DFT results

* ZrSSe (space group P-3m1), atomically thin sheet, 1 ML: DFT-LDA (remark: doubtful) electron affinity 5.45 eV
* 3C-SiC (space group F-43m): GW (G0W0@PBE) theoretical energy gap 2.22 eV [measured: band gap = 2.39 eV (cubic, 300 K)]
* HfTiN2 (space group P4/mmm), C substituting for N (next to 2 Hf and 4 Ti), 25% C: SCAN average DOS within approximately ±0.4 eV of the Fermi level 0.337 states/eV per atom
* ZrO₂, (100) thin film, ~7 Å thick: GGA-PBE lattice parameter a 3.264 Å, length of lattice vector b 4.902 Å, mean nearest-neighbour distance 2.025 Å, vertical distance between the top and bottom atoms 6.880 Å
* Ag10Cu2Sn3Sb (space group Pm), neutral Sb-on-Sn antisite (site 3 of 3), 32-atom cell, from the pure elements: GGA-PBEsol formation energy E_f 0.26 eV
* HfNi4As2, (001) film, about 8 Å thick (on the ordered crystal's own axes), with Co for the outermost Ni: r2SCAN+rVV10 net magnetization 0.54 μB/atom
* MgZnCl₄ (space group C2/m): PET-OMat-S+D3(BJ) (machine-learned potential) lowest q = 0 optical phonon frequency ν_opt (minus sign if imaginary) 55.00 cm^-1
* CaF₂ (space group Pnma): GGA-PBEsol formation energy per atom -3.90 eV per atom [measured: CaF2 (Fm-3m): formation enthalpy = -1228 kJ/mol (298 K)]